Calculated properties

| compound | symmetry | functional | incompressibility [GPa] |
|---|---|---|---|
| Nb2Ir | P42/mnm | r²SCAN+rVV10 | 255 |